First-principles data

- pyrite-type ZnSe2 (Pa-3): GLLB-SC computed band gap 1.39 eV
- Al2InPAs2 (Imm2), (100)-oriented surface, 8.2 Å film: PBE+D4 computed band gap 1.27 eV
- copper thallium sulfide Cu2TlS2 (I4/mmm), (101)-oriented surface, 3.6 Å film: WC computed band gap 0.00 eV
- ordered Mg0.5Zn0.5S0.5Se0.5 (P3m1), (11-20)-oriented surface, 6.1 Å film: HSE06@PBE computed band gap 3.62 eV